OFR2 run on Cd2HgSe2Te [P3m1] (remark: doubtful: it includes the strain energy of another functional's geometry) finished: ΔHf = -0.5 eV/atom
SevenNet-l3i5 (machine-learned potential) run on thallium mercury indium chloride (TlHgInCl6) [#149] finished: ΔHf = -1.0 eV/atom
r²SCAN+rVV10 run on niobium chromium selenide (NbCr2Se6) [#12], 2D sheet, thickness 1 layer finished: ΔHf = -0.7 eV/atom
DFT-r2SCAN run on Pt-Cu-Zn compound PtCu5Zn6 [#71] (remark: doubtful: it relaxed to a cell whose proportions differ from the given one's by over 8%) finished: ΔHf = -0.2 eV/atom
DFT-r2SCAN run on Ir2PbGe [Pmc21] finished: ΔHf = 0.0 eV/atom
DFT-r2SCAN run on LaScGeO5 [#15] finished: ΔHf = -3.1 eV/atom
DFT-PBEsol run on lithium thallium gallium fluoride (LiTl2GaF6) [#164] finished: ΔHf = -2.3 eV/atom
MS-B86bl run on Y-Pt-In compound YPt2In [#11] (remark: doubtful: it includes the strain energy of another functional's geometry) finished: ΔHf = -0.9 eV/atom